Simulation summary

| crystal | space group | system | theory | remark | result |
|---|---|---|---|---|---|
| CClO$_{2}$Pb | C2/m | substitutional phosphorus impurity at the carbon site, 1 in every 8 substituted | optB86b-vdW | doubtful: it includes the strain energy of another functional's geometry | substitution energy 0.21 eV |
| Ge$_{8}$SiSn$_{3}$ | P3m1 | substitutional gallium impurity at the silicon site, 1 in every 4 substituted | r²SCAN | doubtful | substitution energy -0.32 eV |
| Al$_{3}$Ge$_{2}$La$_{3}$Rh | P31m | neutral germanium-on-aluminum antisite, 27-atom host supercell, chemical potentials taken from the elemental phases | r²SCAN | - | E$_{form}$ 0.22 eV |
| Ge$_{3}$NiPt$_{2}$Ti$_{3}$ (100) | Imm2 | 8.2 Å thick film | r²SCAN | - | vacuum work function 4.19 eV |